{"formula": "AlMe3 adsorbed on bare β-Si3N4(10-10)", "case": "coverage 0.76 per nm², reacted: split into AlCH3 (on N) and 2 × CH3 (on Si), 2 Al-C bonds opened", "xc": "r2SCAN+rVV10", "remark": "not checked against measurements", "reactive adsorption energy (against half a free Al2Me6 molecule) [eV]": -7.75}
{"formula": "AlMe3 adsorbed on bare Si(100), with buckled dimers (p(2×2))", "case": "coverage 0.85 per nm², reacted: split into AlC2H6 (on Si) and CH3 (on Si), 1 Al-C bond opened", "xc": "HSE06-D3//r2SCAN+rVV10", "remark": "the same calculation in r2SCAN+rVV10 missed its lab check", "reactive adsorption energy (against half a free Al2Me6 molecule) [eV]": -2.36}